Simulation summary

amorphous Ga-Zn oxide (Ga:Zn = 1:1), Ga atom (bonded to 4 O and 1 H; to 4 O without the defect; 1.76 Å from the defect) at interstitial H (charge -1; as H on metal; nearest metals Zn at 1.7 Å, Ga at 1.8 Å, Zn at 2.6 Å, Ga at 2.7 Å and Zn at 2.7 Å) by r2SCAN (remark: not checked against measurements; a learned potential made the glass; usually not the lowest form at this charge; without the cell's charged background, about 0.2 eV higher per unit of positive charge; with the core hole its sign may differ) => initial-state Ga 1s binding-energy shift (relative to its element's mean in the defect-free film) 0.21 eV, initial-state Ga 1s binding-energy shift (relative to the same atom without the defect) -0.48 eV
amorphous gallium-zinc oxide (1:2 Ga:Zn), Ga atom (bonded to 4 O; 3.17 Å from the defect) at interstitial H (charge -1; as a hydroxyl; nearest metals Zn at 2.4 Å, Zn at 2.5 Å, Ga at 2.6 Å, Zn at 2.7 Å and Ga at 3.2 Å) by r2SCAN (remark: not checked against measurements; a learned potential made the glass; the structure isn't a minimum in HSE06; metals trap two of the electrons, and in HSE06 such forms are almost never as stable as charge +1; includes a lasting rearrangement of the glass; without the cell's charged background, about 0.2 eV higher per unit of positive charge; with the core hole its sign may differ) => initial-state Ga 1s binding-energy shift (relative to its element's mean in the defect-free film) -0.54 eV, initial-state Ga 1s binding-energy shift (relative to the same atom without the defect) 0.23 eV